Simulation summary

Q: What does PBEsol give for the band of the bend of OH bonded to Si (one mode per cell) at the reacting site after the step O-H* + O-SiMe2(NMe2)* → (O)2SiMe2* + HNMe2 (earlier: SiMe2(NMe2)2 binds at O-H and loses NMe2 as HNMe2) on a-SiO2 with 4.1 surface OH sites per nm² (in-plane cell area of 1.5 nm²) (remark: such values missed their lab check in r2SCAN+rVV10; one small patch, and a learned potential made the glass; the product may have lower forms)?
A: The ν̃_harm is 831 1/cm.

Q: What does PBEsol give for the band of the bend of OH bonded to Si (mixed with the Si-O stretch of OH bonded to Si; motion of the slab's own bonds; the lower in wavenumber of 2 such; one mode per cell) at the reacting site before the step O-H* + O-MoO2Cl* → (O)2MoO2* + HCl (earlier: MoO2Cl2 binds at O-H and loses Cl as HCl) on OH/H-terminated Si(100)-(2×1) (one of each per dimer, all OH on the same side of the dimer row) (in-plane cell area of 1.2 nm²) (remark: another conformer than in r2SCAN+rVV10)?
A: The ν̃_harm is 871 1/cm.

Q: What does PBEsol give for the band of the O-H stretch of hydrogen-bonded OH bonded to two Hf (3 modes per cell) at the reacting site before the step O-H* + TaCl5 → O-TaCl4* + HCl on HfO2(-111) (monoclinic, hydroxylated, terminal OH 2.3/nm², bridging OH 2.3/nm²) (in-plane cell area of 1.3 nm²) (remark: such values missed their lab check in r2SCAN+rVV10)?
A: The mean harmonic wavenumber weighted by IR intensity is 2681 1/cm.